{"compound": "substitutional F at the O site in a-InGaZnO with In:Ga:Zn = 1:1:2", "system": "where the host O had bonds of 1.90, 2.08, 2.09 and 2.25 Å to Ga, Zn, In and Zn, respectively", "method": "HSE06 (relaxed in HSE06)", "remark": "a learned potential made the glass; not checked against measurements; one site in one model; includes a lasting rearrangement of the glass", "reaction energy of filling the O vacancy (negative if favourable) (from ½F2, charge 0 when empty and +1 when filled, Fermi level at the conduction band minimum) [eV]": -3.49, "reaction energy of filling the O vacancy (negative if favourable) (from ½F2, charge +2 when empty and +1 when filled, Fermi level at the conduction band minimum) [eV]": -3.76}
{"compound": "Cl on O's site in amorphous Ga-Zn oxide (Ga:Zn = 1:1)", "system": "at an O site originally bonded to Ga at 1.79 Å, Zn at 1.90 Å, Zn at 1.95 Å", "method": "HSE06", "remark": "a learned potential made the glass; not checked against measurements; one site in one model", "reaction energy of filling the O vacancy (negative if favourable) (from ½Cl2, charge 0 when empty and +1 when filled, Fermi level at the conduction band minimum) [eV]": -1.15, "reaction energy of filling the O vacancy (negative if favourable) (from ½Cl2, charge +2 when empty and +1 when filled, Fermi level at the conduction band minimum) [eV]": -2.97}
{"compound": "substitutional F at the O site in a-InGaZnO with In:Ga:Zn = 1:1:4", "system": "mean value over the sites", "method": "r²SCAN", "remark": "a learned potential made the glass; not checked against measurements; the sites that gave a value needn't be typical", "reaction energy of filling the O vacancy (negative if favourable) (from ½F2, charge 0 when empty and +1 when filled, Fermi level at the conduction band minimum) [eV]": -4.66, "reaction energy of filling the O vacancy (negative if favourable) (from ½F2, charge +2 when empty and +1 when filled, Fermi level at the conduction band minimum) [eV]": -4.65}
{"compound": "O-site F dopant in low-density a-InGaZnO4 (4.75 g/cc)", "system": "O site originally coordinated by Ga (1.83 Å), Zn (2.00 Å) and In (2.06 Å)", "method": "HSE06", "remark": "a learned potential made the glass; not checked against measurements; one site in one model", "reaction energy of filling the O vacancy (negative if favourable) (from ½F2, charge 0 when empty and +1 when filled, Fermi level at the conduction band minimum) [eV]": -3.98, "reaction energy of filling the O vacancy (negative if favourable) (from ½F2, charge +2 when empty and +1 when filled, Fermi level at the conduction band minimum) [eV]": -4.78}
{"compound": "substitutional N on the O site in amorphous In-Zn-O (In:Zn = 5:1)", "system": "parent site O, CN = 3: Zn (1.90 Å), In (2.09 Å), In (2.22 Å)", "method": "DD-PBE0", "remark": "a learned potential made the glass; not checked against measurements, and a related check on crystals missed; one site in one model", "reaction energy of filling the O vacancy (negative if favourable) (from ½N2, charge 0 when empty and -1 when filled, Fermi level at the conduction band minimum) [eV]": 0.16, "reaction energy of filling the O vacancy (negative if favourable) (from ½N2, charge +2 when empty and -1 when filled, Fermi level at the conduction band minimum) [eV]": 2.60}
{"compound": "substitutional F at the O site in a-InGaZnO with In:Ga:Zn = 10:1:1", "system": "parent site O, CN = 3: Ga (1.87 Å), In (2.19 Å), In (2.31 Å)", "method": "r²SCAN", "remark": "a learned potential made the glass; not checked against measurements; one site in one model", "reaction energy of filling the O vacancy (negative if favourable) (from ½F2, charge 0 when empty and +1 when filled, Fermi level at the conduction band minimum) [eV]": -5.58, "reaction energy of filling the O vacancy (negative if favourable) (from ½F2, charge +2 when empty and +1 when filled, Fermi level at the conduction band minimum) [eV]": -4.54}
{"compound": "substitutional Cl on the O site in amorphous In-Ga-O (In:Ga = 3:1)", "system": "on a fourfold-coordinated O site with In neighbors at 2.15, 2.16, 2.17 and 2.21 Å in the defect-free host", "method": "DD-PBE0", "remark": "a learned potential made the glass; not checked against measurements; one site in one model", "reaction energy of filling the O vacancy (negative if favourable) (from ½Cl2, charge 0 when empty and +1 when filled, Fermi level at the conduction band minimum) [eV]": -1.12, "reaction energy of filling the O vacancy (negative if favourable) (from ½Cl2, charge +2 when empty and +1 when filled, Fermi level at the conduction band minimum) [eV]": -1.72}
{"compound": "substitutional Cl on the O site in amorphous Ga-Zn-O (Ga:Zn = 2:1)", "system": "O site, originally CN = 3 with r(O–Ga) = 1.87, 1.90, 1.94 Å", "method": "HSE06", "remark": "a learned potential made the glass; not checked against measurements; one site in one model", "reaction energy of filling the O vacancy (negative if favourable) (from ½Cl2, charge 0 when empty and +1 when filled, Fermi level at the conduction band minimum) [eV]": -1.19, "reaction energy of filling the O vacancy (negative if favourable) (from ½Cl2, charge +2 when empty and +1 when filled, Fermi level at the conduction band minimum) [eV]": -2.51}
{"compound": "N on O's site in amorphous In-Ga-Zn oxide (In:Ga:Zn = 3:1:1)", "system": "mean over sites", "method": "HSE06", "remark": "a learned potential made the glass; not checked against measurements, and a related check on crystals missed; the sites that gave a value needn't be typical", "reaction energy of filling the O vacancy (negative if favourable) (from ½N2, charge +2 when empty and -1 when filled, Fermi level at the conduction band minimum) [eV]": 1.37}
{"compound": "substitutional N on the O site in amorphous In-Ga-O (In:Ga = 1:2)", "system": "parent site O, CN = 3: Ga (1.82 Å), In (2.10 Å), In (2.21 Å)", "method": "HSE06 (relaxed in HSE06)", "remark": "a learned potential made the glass; not checked against measurements, and a related check on crystals missed; one site in one model", "reaction energy of filling the O vacancy (negative if favourable) (from ½N2, charge 0 when empty and -1 when filled, Fermi level at the conduction band minimum) [eV]": 0.24, "reaction energy of filling the O vacancy (negative if favourable) (from ½N2, charge +2 when empty and -1 when filled, Fermi level at the conduction band minimum) [eV]": -0.48}
{"compound": "substitutional N on the O site in amorphous Ga-Zn-O (Ga:Zn = 1:5)", "system": "O site originally coordinated by Ga (1.87 Å) and three Zn (2.02, 2.03 and 2.12 Å)", "method": "HISS", "remark": "a learned potential made the glass; not checked against measurements, and a related check on crystals missed; one site in one model", "reaction energy of filling the O vacancy (negative if favourable) (from ½N2, charge 0 when empty and -1 when filled, Fermi level at the conduction band minimum) [eV]": -0.90, "reaction energy of filling the O vacancy (negative if favourable) (from ½N2, charge +2 when empty and -1 when filled, Fermi level at the conduction band minimum) [eV]": -1.46}
{"compound": "F on O's site in amorphous In-Ga oxide (In:Ga = 2:1)", "system": "at an O site originally bonded to Ga at 1.92 Å, Ga at 1.94 Å, In at 2.06 Å", "method": "HSE06 (relaxed in HSE06)", "remark": "a learned potential made the glass; not checked against measurements; one site in one model; includes a lasting rearrangement of the glass; the glass itself moved as HSE06 relaxed it", "reaction energy of filling the O vacancy (negative if favourable) (from ½F2, charge 0 when empty and +1 when filled, Fermi level at the conduction band minimum) [eV]": -4.44, "reaction energy of filling the O vacancy (negative if favourable) (from ½F2, charge +2 when empty and +1 when filled, Fermi level at the conduction band minimum) [eV]": -3.55}
{"compound": "substitutional F at the O site in a-InGaZnO with In:Ga:Zn = 2:1:3", "system": "O site originally coordinated by two Zn at 1.98 and 2.08 Å and two In at 2.17 and 2.22 Å", "method": "HSE06", "remark": "a learned potential made the glass; not checked against measurements; one site in one model", "reaction energy of filling the O vacancy (negative if favourable) (from ½F2, charge 0 when empty and +1 when filled, Fermi level at the conduction band minimum) [eV]": -5.01, "reaction energy of filling the O vacancy (negative if favourable) (from ½F2, charge +2 when empty and +1 when filled, Fermi level at the conduction band minimum) [eV]": -4.68}
{"compound": "substitutional N on the O site in amorphous In-Zn-O (In:Zn = 1:5)", "system": "on a fourfold-coordinated O site with Zn neighbors at 1.96, 1.99, 2.01 and 2.09 Å in the defect-free host", "method": "HSE06", "remark": "a learned potential made the glass; not checked against measurements, and a related check on crystals missed; one site in one model", "reaction energy of filling the O vacancy (negative if favourable) (from ½N2, charge 0 when empty and -1 when filled, Fermi level at the conduction band minimum) [eV]": 0.51, "reaction energy of filling the O vacancy (negative if favourable) (from ½N2, charge +2 when empty and -1 when filled, Fermi level at the conduction band minimum) [eV]": 1.11}
{"compound": "substitutional N at the O site in a-InGaZnO with In:Ga:Zn = 2:1:1", "system": "parent site O, CN = 3: Ga (1.87 Å), In (2.10 Å), In (2.25 Å)", "method": "HISS", "remark": "a learned potential made the glass; not checked against measurements, and a related check on crystals missed; one site in one model", "reaction energy of filling the O vacancy (negative if favourable) (from ½N2, charge 0 when empty and -1 when filled, Fermi level at the conduction band minimum) [eV]": -0.25, "reaction energy of filling the O vacancy (negative if favourable) (from ½N2, charge +2 when empty and -1 when filled, Fermi level at the conduction band minimum) [eV]": -0.56}
{"compound": "substitutional F at the O site in a-InGaZnO with In:Ga:Zn = 4:2:3", "system": "O site originally coordinated by Zn (1.94 Å) and three In (2.12, 2.24 and 2.28 Å)", "method": "DD-PBE0", "remark": "a learned potential made the glass; not checked against measurements; one site in one model", "reaction energy of filling the O vacancy (negative if favourable) (from ½F2, charge 0 when empty and +1 when filled, Fermi level at the conduction band minimum) [eV]": -4.18, "reaction energy of filling the O vacancy (negative if favourable) (from ½F2, charge +2 when empty and +1 when filled, Fermi level at the conduction band minimum) [eV]": -4.94}